At the r2SCANh level, LuTi15O32 (P-4m2) shows a density of 4.20 g/cm³ and an energy above competing phases of 54 meV/atom.
At the r²SCAN level, tetragonal Na4RuO4 (I4/m) shows a density of 3.63 g/cm³, an energy above competing phases of 45 meV/atom and a cohesive energy of 3.89 eV/atom.
At the r²SCAN level, monoclinic Be2Ge2AsP3 (C2) shows a density of 3.81 g/cm³, an energy above competing phases of 4 meV/atom and a cohesive energy of 3.86 eV/atom.
At the r2SCAN+rVV10 level, Mg4CdSe5 (Cmc21) shows a density of 3.79 g/cm³, an energy above competing phases of 16 meV/atom and a cohesive energy of 3.52 eV/atom.
At the r²SCAN level, Sr5Ga2As6 (Pbam) shows a density of 4.80 g/cm³, an energy above competing phases of 7 meV/atom and a cohesive energy of 3.57 eV/atom.
At the r²SCAN level, triclinic Cu8CoGa7O16 (P1) shows a density of 5.81 g/cm³, an energy above competing phases of 169 meV/atom and a cohesive energy of 4.45 eV/atom.
At the r²SCAN level, Ti3Ni2Zn3 (P-62m) shows a density of 6.65 g/cm³, an energy above competing phases of 48 meV/atom, a cohesive energy of 3.78 eV/atom and a states at Fermi level of 0.72 per eV per atom.
According to r²SCAN, orthorhombic Pt31HfS32 (Imm2) has a density of 10.00 g/cm³, an energy above competing phases of 42 meV/atom, a cohesive energy of 4.89 eV/atom and a states at Fermi level of 0.19 per eV per atom.